Calculated properties

Sr2Au6Zn3 (R-3c), after r2SCAN structural relaxation by HSE06 => ballistic conductance per area (across the (0001) plane) 0.458 ×10¹⁵ S/m², ballistic conductance per area (across the (10-10) plane) 0.427 ×10¹⁵ S/m², ballistic conductance per area (across the (11-20) plane) 0.424 ×10¹⁵ S/m², ballistic conductance per area (across the (10-11) plane) 0.431 ×10¹⁵ S/m²